DFT results

compound	symmetry	case	functional	remark	E_surf [J/m^2]
A15 OsMo3	-	(2 1 0) surface plane	r2SCAN+rVV10	-	3.51
FeMnZr	Amm2	(0 0 1) surface plane	r2SCAN	-	1.98
Cs3K	P63/mmc	(10-12) surface	r2SCAN+rVV10	perhaps lowered by a distortion	0.12
ZnHg2Te3	Cc	(1 0 1) surface plane	r2SCAN	-	0.20
Pb2InI5	I4/mcm	(111) surface	r2SCAN+rVV10	-	0.26
Ni3Nb2Si	P6_3/mmc	(10-13) surface plane	r2SCAN	-	2.61
Tl2AsSe	P4/mmm	(211) surface	r2SCAN	perhaps lowered by a distortion	0.30
AlTiGe	Cmcm	(0 1 0) surface plane	r2SCAN	-	1.10
In2TeSe2	R-3m	(0001) surface plane	r2SCAN	-	0.04
CuBa2O2Br	R-3m	(10-11) surface plane	r2SCAN	-	0.55
Sn16Cd8Be7MgP32	P-4	(2 0 1) surface plane	r2SCAN	may be polar	0.88
MgPdTe	F-43m	(310) surface	r2SCAN	-	0.72
FeGe	C2/m	(010) surface	r2SCAN	-	1.29
Bi5InHg2	Cm	(1 1 0) surface plane	r2SCAN+rVV10	perhaps lowered by a distortion	0.43
Cu2SiTe3	Cc	(100) surface	r2SCAN	may be polar	0.40
orthorhombic CuSrO2	-	(1 1 1) surface plane	r2SCAN+U	-	0.83